Simulation summary

r2SCAN+rVV10 predicts that the antipolar Pbca phase of ZrO2 with 12.5% Ti substitution on the cation sublattice (fully relaxed Zr28Ti4O64 supercell, one special quasi-random structure) (remark: not checked against measurements) has a ΔE relative to the polar Pca2_1 phase of -7.2 meV per formula unit. r²SCAN gives monoclinic P21/c ZrO2 with 18.8% cation-site Dy doping and 4.69% of O sites vacant for charge compensation (fully relaxed Zr26Dy6O61 supercell, one special quasi-random structure) (remark: not checked against measurements; the polar phase is strongly distorted; a more distorted form of the stress-free polar phase is lower) a ΔE relative to the polar Pca2_1 phase of -23.5 meV per formula unit. HSE06 on r2SCAN+rVV10 geometries gives monoclinic (P21/c) Hf0.5Zr0.5O2 with La on 3.12% of the cation sites, Al on 3.12% of the cation sites and compensating vacancies on 1.56% of the O sites (stress-free, one quasi-random Hf15Zr15LaAlO63 cell) (remark: not checked against measurements) a ΔE relative to the polar Pca2_1 phase of -50.8 meV per formula unit. HSE06 on r2SCAN+rVV10 geometries predicts that antipolar orthorhombic Pbca HfO2 with cation fractions of 6.25% aluminum and 6.25% niobium (fully relaxed Hf28Al2Nb2O64 supercell, one special quasi-random structure) (remark: not checked against measurements) has a ΔE relative to the polar Pca2_1 phase of 10.6 meV per formula unit. GGA-PBEsol predicts that Hf0.5Zr0.5O2 in the tetragonal P42/nmc structure with Sr replacing 9.38% of the cations, charge-balanced by vacancies on 4.69% of the O sites (fully relaxed Zr15Hf14Sr3O61 supercell, one special quasi-random structure) (remark: the same calculation in r2SCAN+rVV10 missed its lab check; the tetragonal cell is distorted, and is tetragonal only on average; nearer to cubic than to tetragonal) has a ΔE relative to the polar Pca2_1 phase of -43.8 meV per formula unit. HSE06 on r2SCAN+rVV10 geometries predicts that antipolar orthorhombic Pbca HfO2 with cation fractions of 6.25% aluminum and 6.25% tantalum (fully relaxed Hf28Al2Ta2O64 supercell, one special quasi-random structure) (remark: not checked against measurements) has a ΔE relative to the polar Pca2_1 phase of 9.4 meV per formula unit. DFT-LDA gives antipolar orthorhombic (Pbca) HfO2 with Al on 6.25% of the cation sites, Ti on 3.12% of the cation sites and compensating vacancies on 1.56% of the O sites (stress-free, one quasi-random Hf29Al2TiO63 cell) (remark: not checked against measurements) a ΔE relative to the polar Pca2_1 phase of -10.2 meV per formula unit. DFT-LDA gives t-phase HfO2 (space group P42/nmc) with 12.5 cation% La and 12.5 cation% Ta (fully relaxed Hf24La4Ta4O64 supercell, one special quasi-random structure) (remark: the same calculation in r2SCAN+rVV10 missed its lab check; the polar phase is strongly distorted; the tetragonal cell is distorted, and is tetragonal only on average) a ΔE relative to the polar Pca2_1 phase of -1.2 meV per formula unit. HSE06 on r2SCAN+rVV10 geometries predicts that the antipolar Pbca phase of ZrO2 with 9.38% Ge substitution on the cation sublattice (fully relaxed Zr29Ge3O64 supercell, one special quasi-random structure) (remark: not checked against measurements; the polar phase is strongly distorted) has a ΔE relative to the polar Pca2_1 phase of 56.3 meV per formula unit. r²SCAN predicts that the antipolar Pbca polymorph of ZrO2 containing 3.12% tantalum in its cation sublattice and 1.56% nitrogen in its anion sublattice (fully relaxed Zr31TaO63N supercell, one special quasi-random structure) (remark: not checked against measurements) has a ΔE relative to the polar Pca2_1 phase of -8.1 meV per formula unit. DFT-LDA gives the antipolar Pbca polymorph of ZrO2 containing 12.5% gallium in its cation sublattice and 6.25% fluorine in its anion sublattice (fully relaxed Zr28Ga4O60F4 supercell, one special quasi-random structure) (remark: not checked against measurements) a ΔE relative to the polar Pca2_1 phase of 8.3 meV per formula unit. DFT-LDA gives antipolar orthorhombic (Pbca) HfO2 with Al on 6.25% of the cation sites, Si on 3.12% of the cation sites and compensating vacancies on 1.56% of the O sites (stress-free, one quasi-random Hf29Al2SiO63 cell) (remark: not checked against measurements) a ΔE relative to the polar Pca2_1 phase of 8.5 meV per formula unit.